Simulation summary

The band of the Si-O stretch of OH bonded to Si (mixed with the motion of the slab's own bonds; the higher in wavenumber of 2 such; one mode per cell) at the reacting site before the step O-HfI3* + H2O → O-HfI2(OH)* + HI (earlier: HfI4 binds at O-H and loses I as HI) on α-cristobalite SiO2(101) with 4.9 single silanols per nm² (1.6 nm² cell) was studied in rev-vdW-DF2, where its d<sub>avg</sub> of the bonds involved in the stretching mode equals 1.625 Å.